crystal, space group, case, theory, remark, result
tetragonal PbAl2TiO6, I-42m, at 5 GPa, PBE, -, mean electron effective mass 1.46 electron masses
orthorhombic Au2AgInSn4, Pmn21, at 0.5 GPa, SCAN, -, theoretical band gap 0.00 eV
double perovskite Cs2AgSbCl6, Fm-3m, -1% uniaxial strain along [001], PBE, -, theoretical band gap 1.32 eV
rhombohedral Ga5AlSb6, R3, -, PBEsol, -, density 5.337 g/cm³; mean distance to the nearest neighbour 2.646 Å; lattice constant a 7.474 Å; lattice constant c 21.34 Å; mean distance from the Sb site to its 4 nearest neighbours 2.651 Å
hexagonal GeSnO4, P-6m2, -, MACE-MPA-0 (machine-learned potential), -, volume 25.5 Å³ per atom
tetragonal SnSrHf2O6, P4/mmm, -, HSE06@PBE, -, theoretical smallest direct gap 4.175 eV
tetragonal LiSc, P4/nmm, P4/nmm order with 17% unlike pairs, r²SCAN+D3(BJ), -, volume 22.2 Å³ per atom
As2S3, -, free-standing 2D crystal, HSE06@PBE, -, electron affinity 4.10 eV
TaW3S8, Pmm2, "+2% biaxial strain in the (010) plane, other dimensions held", r²SCAN+D3(BJ), -, theoretical band gap 0.00 eV
rhombohedral Sc4InN5, R-3m, -, r2SCAN, -, volume 11.6 Å³ per atom
Hg2SeTe, P3m1, +1% uniaxial strain along [11-20], PBEsol, -, mean transverse strain -0.367 %
monoclinic Fe3Pt2Pd3Ag4, P2/m, -, PET-OMat-S (machine-learned potential), not the ground state, formation energy 0.04 eV per atom
tetragonal HfZrNb2O8, P-4m2, -1.5% biaxial strain in the (001) plane, PBE, -, "energy relative to the unstrained cell 9.300 meV/atom; mean in-plane stress, positive in tension -8.737 GPa"
SnSi3C2Ge2, Pmm2, -, PBEsol, -, formation energy 0.36 eV per atom
monoclinic Mo3Ru3Al5, Cm, -2.4% biaxial strain in the (001) plane, PBEsol, -, volume 14.2 Å³ per atom
rhombohedral SrNiV3O8, R-3m, -, PBE+U, -, net magnetic moment 0.39 μB per atom